ωB97X-D3(BJ) predicts that the transition state of the gas-phase reaction Si(OCH3)3(CH2CH2CH3) + Si(OH)3(Si(OH)3) → Si(OCH3)2(Si(OH)3)(CH2CH2CH3) + Si(OH)3(OCH3) (singlet path; second reactant: a molecular model of an oxygen vacancy, which is an Si-Si bond; surface modeled: silica) has a bond-breaking Si···O distance of 1.75 Å, a breaking-bond Si-O MBO of 0.77, a length of the breaking Si–Si bond of 2.80 Å, a Mayer bond index of the cleaving Si–Si bond of 0.47, an incipient Si–Si bond length of 2.78 Å and a MBO of the forming Si–Si bond of 0.49.
B3LYP-D4/C-PCM predicts that the second intermediate in the aqueous cleavage of the Si-O bond of Si(OSiH3)F2-OSiH3 (a cluster model of SiO2) by water (helped by ethylenediamine) (3 further explicit waters, etchant at 1 mol/L, associative path; at this point: adduct) has a distance between the central Si and the leaving O of 1.661 Å.
B3LYP-D4/C-PCM gives the transition state in the aqueous cleavage of the Si-O bond of Si(OSiH3)2(CH3)-OSiH3 (a cluster model of a low-k organosilicate) by acetic acid (3 further explicit waters, etchant at 1 mol/L, direct path with no adduct; at this point: Si-O forms, Si-O breaks and 4 H transfers) a distance between the central Si and the leaving O of 1.780 Å, a magnitude of the imaginary vibrational frequency of 537 1/cm, a d(Si–O) of the forming bond of 1.993 Å and an angle between the incoming and leaving groups at the reaction center of 173 deg.
B3LYP-D4/C-PCM gives the second intermediate in the aqueous cleavage of the Si-O bond of Si(OSiH3)2F-OSiH3 (a cluster model of SiO2) by water (helped by NH4⁺) (3 further explicit waters, etchant at 1 mol/L, associative path; at this point: adduct) a distance between the central Si and the leaving O of 1.769 Å.